- Ge2 Se6 Sn1 in Fdd2: HSEsol net moment 0.0 μB per atom
- Be1 Mg1 Se2 in Cmmm: HSE net moment 0.0 μB per atom
- B1 H3 O4 Si2 in I41: GGA-PBE net moment 0.0 μB per atom
- pyrite-type RuSe2: GGA-PBE net moment 0.0 μB per atom
- TlBa2NbO6 in C2/m: r²SCAN net moment 0.0 μB per atom
- Au2 C4 N4 Pb1 in P4/mmm: r²SCAN net moment 0.0 μB per atom
- KB5C in P4mm: GGA-PBE net moment 0.0 μB per atom
- fluorite-type SiO2 in Fm-3m: GGA-PBE net moment 0.0 μB per atom